Al₄P₃Bi in No. 121 / DFT-PBEsol (remark: doubtful) / relative permittivity εr (electronic contribution, averaged over directions): 10.39 / directionally averaged long-wavelength refractive index: 3.223
ordered AgCl₀.₅I₀.₅ in No. 156, [112̄0] axis strained uniaxially by +0.5% / DFT-PBEsol (remark: doubtful) / relative permittivity εr (electronic contribution, averaged over directions): 4.980 / directionally averaged long-wavelength refractive index: 2.232
ordered Mg₀.₅Hg₀.₂₅Zn₀.₂₅Se₀.₂₅Te₀.₇₅ in No. 25 / DFT-PBEsol (remark: doubtful) / relative permittivity εr (electronic contribution, averaged over directions): 8.084 / directionally averaged long-wavelength refractive index: 2.843
B2Al2P3Sb in Cm / DFT-PBEsol (remark: doubtful) / relative permittivity εr (electronic contribution, averaged over directions): 10.72 / directionally averaged long-wavelength refractive index: 3.275
RbK₄CuSb₂ in No. 166 / AK13 / relative permittivity εr (electronic contribution, averaged over directions): 4.588 / directionally averaged long-wavelength refractive index: 2.142
InGaCdO₄ in No. 160 / DFT-PBEsol (remark: doubtful) / relative permittivity εr (electronic contribution, averaged over directions): 5.416 / directionally averaged long-wavelength refractive index: 2.327
Al₂BAs₃ in No. 44, +1.5% [001]/[100] shear strain / DFT-PBEsol (remark: doubtful) / relative permittivity εr (electronic contribution, averaged over directions): 10.85 / directionally averaged long-wavelength refractive index: 3.293
RbKTe₅ in No. 8 / DFT (r2SCAN) (remark: doubtful) / relative permittivity εr (electronic contribution, averaged over directions): 11.66 / directionally averaged long-wavelength refractive index: 3.415